We ran PBE on rhombohedral Ca2Si3C (R32) and found that its density of states within about 0.4 eV of the Fermi level is 0.290 states/eV per atom. When A15 V3Si (Pm-3n) is calculated with PBE (remark: doubtful), the density of states within about 0.4 eV of the Fermi level is 1.167 states/eV per atom. When B substituting for C in Ti4InAlC2 (P-6m2) (1 in 8) is calculated with PBEsol, the density of states within about 0.4 eV of the Fermi level is 0.401 states/eV per atom. We ran PBE on the neutral Rh_Ga defect in orthorhombic Rh5Ga2As (Pbam) (32-atom cell) and found that its density of states within about 0.4 eV of the Fermi level is 0.725 states/eV per atom. We ran PBE on the neutral Se_Te defect in trigonal PtSeTe (P3m1) (27-atom cell) and found that its density of states within about 0.4 eV of the Fermi level is 0.315 states/eV per atom. When CoPt2Cu (Pmmm) is calculated with r2SCAN, the density of states within about 0.4 eV of the Fermi level is 0.602 states/eV per atom, the spin polarisation near the Fermi level is -41.21 % and the largest spin moment on one atom is 2.228 μB. We ran PBEsol on Se substituting for F in Ta2F (Fmmm) (1 in 12) and found that its density of states within about 0.4 eV of the Fermi level is 0.673 states/eV per atom. When the Ta_Nb defect in hexagonal NbS2 (P63/mmc) (1 in 8) is calculated with PBE (remark: doubtful: the cells may differ in a second way, such as a distortion that only some of them made, so their differences needn't come from the stated change), the density of states within about 0.4 eV of the Fermi level is 0.651 states/eV per atom. We ran WC on the Cl_O defect (site 4 of 4) in tetragonal Re3MoO12 (P4/mmm) (1 in 24) and found that its density of states within about 0.4 eV of the Fermi level is 0.239 states/eV per atom. When orthorhombic SrMg (Cmmm) is calculated with r2SCAN, the density of states within about 0.4 eV of the Fermi level is 0.853 states/eV per atom. We ran PBEsol on tetragonal YHoN2 (P4/mmm) and found that its density of states within about 0.4 eV of the Fermi level is 0.845 states/eV per atom, its spin polarisation near the Fermi level is -94.61 %, its largest spin moment on one atom is 3.854 μB and its energy of mixing from HoN and YN in the Fm-3m structure is -2.456 meV/atom. We ran AM05 on TaNbC (P3m1) (remark: doubtful: the average over energy may be far from the value at the Fermi level itself, and can even change the other way) and found that its density of states within about 0.4 eV of the Fermi level is 0.386 states/eV per atom.